Calculated properties

formula	case	theory	remark	result
Nb2O5 in non-crystalline form	reaction Nb-O + H2O → Nb-OH + H-O of one molecule with one Nb-O bond, single site chosen for a low-energy TS and product: bond length 1.86 Å, Nb under attack bound to 5 O, departing O bound to 2 Nb with a bond angle of 110°	PBE0-D3(BJ) on r2SCAN+rVV10 geometries	barely checked against measurements; a learned potential made the glass; other bonds change too; probably about 0.2 eV too low, to judge by coupled cluster on molecules; the search is unsure in glasses with a metal; the attacked bond doesn't fully break	activation barrier (from the molecule's lowest state beside the bond) 0.76 eV
bare Rh(111)	Cl atom (in ClSi; bonded to Si) of reacted SiCl2 (split into ClSi (on Rh) and Cl (on Rh)), coverage 1.01 per nm²	PBEsol ΔSCF on r2SCAN+rVV10 geometries	not checked against measurements; other products may be lower	core-level Cl 2p3/2 binding-energy shift (relative to Cl bonded to Si in gaseous SiCl2, after adding the adsorbate-free surface's work function) -1.87 eV